Relaxed structures from a DFT study of a Si vacancy near the interface of SiO2 on Si(111)

They can include metastable forms and reference structures, such as a clean host or a free molecule. Learned potentials proposed many of the starting structures, and made any amorphous part.

A periodic cell (H12O170Si363), relaxed in HSE06:
545
Lattice="11.5491 13.3358 0 -11.5491 13.3358 0 -0.2515 0.7446 30.4363" pbc="T T T"
Si -2.044 3.608 0.57
Si -3.982 13.53 0.639
Si -2.016 16.932 0.584
Si -0.132 0.272 0.702
Si 0.007 6.899 0.738
Si -1.993 10.237 0.662
Si -5.977 10.322 0.688
Si 5.581 10.331 0.707
Si 7.577 13.534 0.675
Si -0.131 13.604 0.721
Si 0.009 20.218 0.747
Si 3.732 20.247 0.743
Si -1.984 23.586 0.69
Si 1.824 23.601 0.738
Si 1.93 3.454 0.756
Si 3.738 6.927 0.752
Si 1.826 10.289 0.781
Si -7.799 13.724 0.795
Si 1.928 16.766 0.811
Si -5.893 16.927 0.845
Si -3.962 6.828 0.853
Si 3.747 13.718 0.855
Si 5.594 16.883 0.942
Si -3.944 20.177 0.868
Si -3.993 9.147 1.342
Si -0.117 2.499 1.447
Si 7.569 9.159 1.365
Si -9.724 12.512 1.448
Si -2.051 12.452 1.426
Si -3.92 15.781 1.406
Si 7.611 15.788 1.433
Si 1.875 5.723 1.499
Si -1.959 5.794 1.483
Si -7.823 9.136 1.523
Si -0.087 9.136 1.504
Si 3.733 9.149 1.542
Si -5.91 12.512 1.505
Si 1.817 12.528 1.516
Si 5.649 12.514 1.542
Si 9.517 12.466 1.484
Si -0.11 15.812 1.504
Si 1.877 19.04 1.511
Si -1.952 19.119 1.502
Si -0.08 22.458 1.504
Si -5.9 19.146 1.6
Si 5.631 19.129 1.602
Si -7.754 15.835 1.766
Si 3.734 15.788 1.908
Si -3.974 9.133 3.742
Si -0.107 2.489 3.825
Si -1.987 5.787 3.837
Si 7.599 9.147 3.767
Si -2.064 12.446 3.758
Si -9.732 12.489 3.818
Si 9.521 12.473 3.84
Si -3.933 15.78 3.796
Si 7.606 15.794 3.818
Si 1.851 5.786 3.863
Si -7.806 9.131 3.868
Si -0.114 9.133 3.852
Si 3.755 9.152 3.888
Si -5.901 12.481 3.853
Si 1.791 12.498 3.896
Si 5.66 12.487 3.893
Si -0.107 15.774 3.893
Si -5.872 19.145 3.932
Si -1.971 19.109 3.858
Si 1.849 19.083 3.874
Si 5.651 19.128 3.931
Si -0.094 22.46 3.853
Si -7.791 15.823 4.052
Si 3.672 15.75 4.219
Si -3.927 4.688 4.61
Si -0.075 4.694 4.65
Si -5.871 8.034 4.636
Si -2.049 8.027 4.583
Si 1.82 8.034 4.626
Si 5.697 8.049 4.645
Si -3.974 11.339 4.583
Si -7.822 11.365 4.631
Si -0.154 11.376 4.6
Si 7.598 11.354 4.618
Si -2.034 14.632 4.604
Si 9.53 14.697 4.626
Si -3.913 18 4.611
Si 1.827 21.329 4.623
Si -2.031 21.355 4.603
Si -0.098 24.697 4.613
Si 3.76 4.724 4.731
Si 3.727 11.382 4.669
Si -9.751 14.692 4.664
Si -5.841 14.689 4.661
Si 5.701 14.689 4.719
Si -0.073 17.992 4.678
Si 3.748 18.022 4.765
Si 1.682 14.612 4.958
Si -2.015 8.06 6.945
Si -4.008 11.321 6.946
Si -0.344 11.712 6.918
Si -1.846 14.306 6.927
Si -3.901 4.72 6.967
Si -0.059 4.724 6.995
Si -5.866 8.029 6.989
Si 5.722 8.021 6.998
Si 1.784 8.167 6.973
Si -7.823 11.365 6.989
Si 3.731 11.397 7.026
Si 7.606 11.357 6.978
Si -9.72 14.7 7.017
Si -5.827 14.701 6.995
Si 9.547 14.709 6.985
Si -3.836 17.912 6.964
Si -0.058 17.973 7.024
Si -2.013 21.35 6.974
Si 1.833 21.336 6.975
Si -0.103 24.7 6.97
Si 3.766 4.758 7.052
Si 5.718 14.707 7.054
Si 3.779 18.025 7.084
Si 1.652 14.579 7.455
Si -0.082 6.966 7.749
Si -2.045 10.296 7.722
Si 1.672 10.473 7.727
Si -3.916 13.529 7.732
Si -1.893 16.673 7.727
Si -0.093 0.243 7.792
Si -1.986 3.606 7.758
Si 1.853 3.599 7.786
Si -3.925 6.946 7.769
Si 3.735 7.013 7.768
Si -5.907 10.243 7.768
Si 5.681 10.254 7.781
Si -7.769 13.591 7.777
Si 7.64 13.573 7.791
Si -5.825 16.936 7.752
Si 5.744 16.942 7.785
Si -3.899 20.181 7.765
Si -0.087 20.226 7.766
Si 3.764 20.26 7.793
Si -2.017 23.58 7.768
Si 1.807 23.568 7.752
Si 3.781 13.604 7.864
Si 1.86 16.902 7.864
Si 0.216 13.763 9.798
Si -1.972 3.62 10.104
Si 1.87 3.608 10.13
Si -3.894 6.97 10.131
Si -0.046 6.965 10.107
Si 3.789 6.956 10.109
Si -5.83 10.289 10.12
Si -1.96 10.322 10.078
Si 1.827 10.307 10.074
Si 5.723 10.274 10.133
Si -11.613 13.59 10.147
Si -7.734 13.61 10.14
Si -3.855 13.585 10.072
Si 7.68 13.589 10.136
Si -5.795 16.936 10.093
Si -1.945 16.901 10.069
Si 5.77 16.959 10.124
Si -3.901 20.254 10.126
Si -0.044 20.275 10.121
Si 3.812 20.301 10.133
Si -1.983 23.606 10.131
Si 1.84 23.586 10.103
Si 3.878 13.61 10.209
Si 1.909 17.007 10.19
Si -1.822 12.593 10.727
Si 3.763 9.186 10.848
Si -0.065 2.494 10.885
Si 1.876 5.836 10.899
Si -1.961 5.852 10.88
Si -7.761 9.185 10.882
Si -3.878 9.213 10.893
Si -0.072 9.181 10.918
Si -9.673 12.468 10.879
Si -5.786 12.503 10.912
Si 1.909 12.515 10.867
Si -3.867 15.802 10.855
Si 7.681 15.816 10.894
Si -7.725 15.86 10.878
Si -0.007 15.851 10.87
Si 3.849 15.877 10.911
Si -5.844 19.15 10.891
Si -1.959 19.14 10.857
Si 1.901 19.214 10.945
Si 5.729 19.176 10.915
Si -3.897 22.49 10.907
Si -0.075 22.484 10.943
Si 5.785 12.481 10.964
Si 9.569 12.482 10.966
Si -0.06 2.498 13.226
Si -1.944 5.853 13.226
Si -7.768 9.174 13.217
Si -3.88 9.197 13.248
Si 3.766 9.175 13.19
Si -9.69 12.454 13.224
Si -1.947 12.545 13.177
Si 1.856 12.48 13.213
Si -3.86 15.805 13.203
Si -0.038 15.827 13.212
Si 7.691 15.813 13.239
Si -7.71 15.889 13.223
Si -1.945 19.162 13.208
Si 1.892 5.832 13.26
Si -0.083 9.159 13.295
Si -5.81 12.506 13.272
Si 5.744 12.494 13.316
Si 9.53 12.495 13.336
Si 3.858 15.902 13.251
Si -5.848 19.141 13.25
Si 1.903 19.182 13.294
Si 5.717 19.157 13.271
Si -3.893 22.504 13.267
Si -0.085 22.477 13.319
Si -9.638 14.718 13.83
Si 1.927 14.731 13.842
Si -3.858 4.715 13.93
Si -5.823 8.075 13.929
Si 5.702 8.057 13.918
Si -3.868 18.037 13.91
Si -0.034 4.717 14.015
Si 1.878 8.054 14.031
Si -7.746 11.377 14.017
Si -0.089 11.402 14.03
Si 3.789 11.376 14.005
Si -5.803 14.754 14.003
Si 5.752 14.751 14.032
Si -0.027 18.048 14.005
Si -2.014 8.038 14.116
Si -3.883 11.405 14.09
Si -1.938 14.738 14.072
Si 9.599 14.733 14.115
Si -2.019 21.346 14.115
Si 1.887 21.398 14.061
Si -0.092 24.716 14.064
Si 7.622 11.355 14.187
Si -7.764 18.077 14.167
Si 3.801 18.09 14.189
Si -9.602 14.693 16.112
Si 1.955 14.697 16.121
Si -3.839 4.674 16.242
Si -5.837 8.058 16.242
Si 5.7 8.053 16.234
Si -3.843 18.005 16.224
Si -5.81 14.763 16.347
Si -0.005 4.726 16.362
Si 1.889 8.051 16.385
Si -7.792 11.362 16.364
Si -0.163 11.385 16.392
Si 3.75 11.356 16.352
Si 5.739 14.76 16.372
Si -0.001 18.056 16.354
Si 1.894 21.395 16.409
Si -0.162 24.709 16.42
Si -2.058 7.967 16.514
Si -3.967 11.359 16.53
Si -1.921 14.757 16.468
Si 9.623 14.756 16.505
Si -2.058 21.29 16.513
Si 7.564 11.34 16.599
Si -7.765 18.083 16.612
Si 3.791 18.088 16.629
Si -7.726 13.603 17.016
Si 0.089 13.641 17.041
Si 3.821 13.593 17.024
Si 1.831 3.463 17.141
Si -4.084 6.807 17.145
Si 1.775 10.29 17.07
Si -11.461 13.635 17.052
Si -3.909 13.655 17.137
Si 1.835 16.801 17.148
Si -5.733 16.995 17.138
Si -4.089 20.138 17.129
Si 1.782 23.633 17.096
Si -1.916 3.693 17.231
Si -0.026 6.942 17.158
Si -5.96 10.174 17.239
Si 7.632 13.651 17.172
Si -1.916 17.028 17.214
Si 5.82 16.995 17.153
Si -0.023 20.271 17.157
Si 3.865 7.067 17.285
Si -2.048 10.191 17.28
Si 5.572 10.164 17.252
Si 3.873 20.409 17.29
Si -2.049 23.509 17.301
H -7.776 13.647 18.495
H 3.765 13.618 18.503
O -10.985 13.805 18.63
O 0.552 13.811 18.624
O 1.538 3.005 18.718
O -4.63 6.488 18.694
O 1.646 10.32 18.701
O 1.537 16.343 18.724
O -5.397 17.234 18.745
O -4.634 19.821 18.678
O 1.655 23.678 18.727
O -4.084 13.853 18.763
O 7.448 13.861 18.796
O 6.161 17.233 18.758
O -1.805 3.926 18.869
O 4.149 7.46 18.887
O -6.253 9.866 18.858
O 5.268 9.856 18.865
O -2.02 9.999 18.929
O -1.807 17.258 18.854
O 4.166 20.806 18.887
O -2.01 23.301 18.947
Si 0.194 6.835 19.489
Si -10.336 14.979 19.536
Si 1.206 14.978 19.536
Si 0.204 20.163 19.486
Si -4.974 18.532 19.628
Si 6.575 18.533 19.642
Si 4.558 8.74 19.832
Si -6.971 8.752 19.826
H 1.247 5.861 19.854
H 1.252 19.184 19.851
O -1.256 6.276 20.044
O -1.25 19.607 20.036
O 0.626 8.299 20.096
Si 1.632 9.58 20.127
O -3.579 11.693 20.127
O 7.985 11.688 20.12
O 0.65 21.625 20.087
Si 1.646 22.913 20.14
Si -2.01 4.836 20.204
Si -3.511 13.3 20.15
Si 8.039 13.294 20.171
Si -2.008 18.169 20.191
O -1.996 13.796 20.345
O -8.994 14.444 20.257
O 2.547 14.436 20.257
O -3.601 4.944 20.449
Si -2.641 10.403 20.365
O 9.551 13.801 20.355
O -3.6 18.279 20.432
Si -2.639 23.726 20.374
O 3.162 9.217 20.491
O 3.183 22.564 20.489
O 0.145 1.909 20.712
O 0.139 15.245 20.712
O -6.216 18.73 20.661
O 5.325 18.721 20.668
O -3.537 9.25 21.047
O -5.988 8.499 21.11
O 5.546 8.5 21.117
O -3.549 22.585 21.054
O 1.138 10.665 21.204
O 1.142 23.973 21.238
O -1.472 10.729 21.406
O 7.205 13.838 21.407
O -4.351 13.868 21.369
Si -0.896 14.234 21.432
Si 10.662 14.231 21.434
O -1.471 24.052 21.416
O -1.422 4.155 21.525
O -1.424 17.491 21.515
O -6.786 14.745 21.554
O 4.763 14.722 21.55
Si -8.383 14.81 21.697
Si 3.166 14.798 21.695
O -0.14 12.906 21.94
O -0.131 26.232 21.928
Si -4.812 9.151 22.039
Si 6.723 9.153 22.045
Si -0.1 11.294 22.006
Si -0.1 24.622 22.017
O -8.844 16.301 22.135
O 2.712 16.292 22.133
Si -6.345 18.846 22.271
Si 5.192 18.842 22.278
Si -5.516 14.224 22.384
Si 6.026 14.212 22.401
O 1.409 6.819 22.591
O -5.229 10.604 22.61
O 6.312 10.607 22.62
O -1.517 15.117 22.645
O 1.396 20.153 22.587
O -4.91 6.076 22.683
O 10.051 15.112 22.653
O -4.899 19.415 22.685
O 3.958 6.439 22.762
O -8.907 13.782 22.84
O 2.641 13.774 22.842
O 3.945 19.774 22.762
Si -1.116 3.347 22.873
Si -1.12 16.685 22.865
H 0.626 7.223 22.962
O -6.417 17.431 23.047
H 0.61 20.552 22.959
O 5.114 17.432 23.065
O 0.42 16.791 23.24
O 0.421 3.474 23.254
O -5.952 12.962 23.256
O 5.586 12.96 23.285
O -4.42 8.384 23.43
O -4.959 15.329 23.406
O 6.57 15.329 23.415
O -4.427 21.724 23.436
Si 1.984 3.397 23.525
O 0.026 10.824 23.532
Si 1.982 16.725 23.519
Si 2.569 6.34 23.615
Si 2.555 19.674 23.613
O 0.005 24.172 23.551
Si -5.507 11.559 23.875
Si 6.039 11.554 23.893
Si -4.517 6.879 24.01
Si -4.515 20.219 24.015
O -1.88 3.989 24.126
O 2.469 4.807 24.076
Si -5.567 16.612 24.144
O -1.869 17.341 24.121
O 2.453 18.139 24.071
Si 5.967 16.61 24.16
Si -9.289 14.04 24.399
Si 2.263 14.036 24.402
O -3.126 6.308 24.637
O -3.125 19.649 24.649
O -10.803 13.59 24.67
O 0.75 13.583 24.677
O -9.223 15.629 24.653
O 2.327 15.625 24.65
O 4.814 11.048 24.806
O -6.737 11.057 24.785
O -4.337 17.389 24.813
O 7.202 17.39 24.815
O -4.226 11.747 24.86
O 7.324 11.742 24.875
H -1.696 13.119 24.912
H 9.853 13.093 24.889
O 2.293 24.209 24.946
O 2.375 7.143 25.019
Si 0.716 10.569 24.956
O 2.295 10.872 24.964
O 2.36 20.477 25.015
Si 0.713 23.913 24.965
Si -2.92 4.742 25.071
Si -2.911 18.082 25.075
O -5.744 19.969 25.061
O 5.804 19.959 25.057
O 0.58 9.008 25.292
O -8.248 13.246 25.343
O 3.304 13.244 25.347
O 0.575 22.353 25.305
O -6.557 16.218 25.355
O 4.987 16.215 25.381
Si -8.009 11.662 25.572
Si 3.542 11.662 25.588
Si -0.434 13.054 25.646
Si -0.441 26.395 25.635
O -0.009 11.529 26.032
O 0.005 24.881 26.047
Si 1.463 7.925 26.099
Si 1.459 21.264 26.101
Si -4.026 11.967 26.453
Si 7.526 11.96 26.47
O -2.473 4.627 26.621
O -2.462 17.956 26.625
Si -5.824 19.615 26.644
Si 5.729 19.604 26.641
O -4.042 13.533 26.841
O -2.629 11.283 26.901
O 8.927 11.283 26.919
O 7.5 13.521 26.868
Si -6.479 16.602 26.922
Si 5.073 16.596 26.949
O 0.335 7.119 26.963
O -0.546 13.939 26.98
O 10.965 13.967 26.95
O 5.786 18.047 27.05
O -5.77 18.053 27.035
O 0.332 20.461 26.969
O -4.511 7.018 27.167
O 2.451 8.578 27.205
O -7.795 11.444 27.163
O 3.758 11.455 27.181
O -4.52 20.365 27.184
O 2.456 21.911 27.2
O 4.356 6.811 27.277
O -5.2 11.248 27.266
O 6.353 11.234 27.279
O 4.359 20.139 27.269
O -7.925 16.66 27.611
O -5.638 15.471 27.69
O 5.907 15.459 27.718
O 3.637 16.662 27.66
O -0.634 3.145 27.824
O -0.935 9.354 27.778
O -3.067 15.726 27.833
O 8.474 15.724 27.817
O -0.614 16.463 27.802
O -0.927 22.698 27.816
Si -2.15 3.692 27.904
O -9.994 15.12 27.939
Si -2.126 17.02 27.907
Si 3.743 8.08 28.04
O -6.681 9.226 28.037
Si -6.551 10.83 28.001
Si 5.001 10.836 28.019
Si -4.267 14.682 27.952
Si 7.283 14.676 27.975
O 1.584 15.115 27.973
Si 3.748 21.409 28.032
Si -0.04 1.655 28.055
O -2.085 7.033 28.11
Si -0.65 7.774 28.078
O 4.861 9.234 28.053
Si -2.252 10.251 28.083
Si -0.012 14.984 28.069
O -2.087 20.374 28.102
Si -0.65 21.111 28.089
Si -2.246 23.597 28.111
Si -3.583 7.609 28.307
O -3.489 9.217 28.257
Si -3.58 20.952 28.317
O -3.483 22.561 28.28
Si -8.872 15.98 28.714
Si 2.695 15.974 28.764
O -2.363 4.407 29.347
O -4.298 14.067 29.44
O -2.304 17.732 29.357
O -0.469 1.066 29.496
O -0.002 7.621 29.543
O 3.373 7.674 29.546
O -2.083 11.07 29.458
O -6.505 11.347 29.52
O 5.057 11.355 29.538
O 7.279 14.079 29.473
O -0.445 14.419 29.516
O 3.376 21 29.537
O -2.086 24.426 29.483
O 1.975 3.821 29.6
O -8.056 14.919 29.637
O -0.004 20.931 29.552
O -4.282 7.201 29.687
H 1.595 11.039 29.725
O 3.507 14.921 29.699
O 1.988 17.14 29.658
O -4.261 20.541 29.704
H 1.583 24.307 29.683
H -6.3 17.69 29.801
H 5.103 17.588 29.909
